A neutral Au monovacancy (VAu) (next to 6 Ag, 4 Au and 2 Cu) in Au<sub>6</sub>Ag<sub>5</sub>Cu (Immm, No. 71) (36-atom cell, chemical potentials of the pure elements) was studied in r²SCAN, where its formation energy equals 1.0 eV.

Within HSE06, a neutral Cu monovacancy (VCu) in PdCuAl<sub>2</sub> (P4/mmm, No. 123) (32-atom cell, chemical potentials of the pure elements) (remark: doubtful: it includes the strain energy of another functional's geometry) is found to have a formation energy of 0.5 eV.